Simulation summary

1. wurtzite gallium mononitride (P63mc, no. 186), F interstitial defect complexed with substitutional Zn on the Ga site, charge -1, spin 1/2, about Cs symmetry, nucleus: Ga with 4 N at 1.89 to 1.96 Å, 1.89 Å from the atom with the most spin: PBEsol on HSE06 geometries (remark: the isotropic part lacks core polarization) isotropic hyperfine parameter a(⁶⁹Ga) -84.8 MHz, b(⁶⁹Ga) (axial hf term, A∥ = a + 2b) 2.21 MHz